Simulation summary

When unstrained SiC (phase not stated, 6-layer polytype) is measured, the static permittivity is 9.7 (given for both 3C and 6H polytypes). GGA-PBEsol predicts that 27R-SiC (-1% uniaxial strain along [0001]) has a static dielectric constant of 10.6. HSE gives Cd$_{5}$PbS$_{6}$ in R3 a volume of 26.9 Å³ per atom. r²SCAN predicts that Ba2Cu3S5 in Cmmm has a density of states within about 0.2 eV of the Fermi level of 0.320 states/eV per atom, a shear modulus (Hill average) of 14.09 GPa, a Young's modulus (Hill average) of 38.54 GPa, a Poisson's ratio (Hill average) of 0.367, a longitudinal speed of sound in a polycrystal of 3.939 km/s and a transverse speed of sound in a polycrystal of 1.804 km/s. GGA-PBEsol predicts that Fe$_{2}$Y$_{2}$CSi$_{2}$ in C2/m (at 4.5 GPa) has a density of states within about 0.2 eV of the Fermi level of 0.458 states/eV per atom. PET-OMat-S (machine-learned potential) predicts that Zn$_{2}$CdBeSe$_{4}$ in Pmm2 has a bulk modulus of 56 GPa. GFN1-xTB (tight binding) predicts that GaCu$_{7}$ in Fm$\bar{3}$m has a longitudinal speed of sound in a polycrystal of 3.576 km/s, a transverse speed of sound in a polycrystal of 1.621 km/s and an elastic Debye temperature of 223.4 K. GGA-PBEsol gives Rb2TiBr4Cl2 in I4/mmm a static dielectric constant of 9.6. GGA-PBEsol predicts that RaS$_{2}$ in C2/c (-1.6% biaxial strain in the (001) plane) has a volume of 30.0 Å³ per atom.